| crystal | space group | system | functional | remark | result |
|---|---|---|---|---|---|
| (110) HfTiMnRh surface | P4mm | 4.4 Å thin film | r2SCAN+rVV10 | doubtful | surface energy 2.20 J/m2 |
| Ba5La3S8 | R-3m | Br_{S} center (next to 4 Ba and 2 La), 1-in-16 replacement | SG4 | - | density of states within about 0.4 eV of the Fermi level 0.408 states/eV per atom |
| Rb2CdO2 | Pbcn | - | r²SCAN | - | calculated band gap 1.80 eV |
| Cd2Zn3S2Se3 | R3m | - | LDA | - | hole mass (harmonic mean over directions) 0.229 m_e |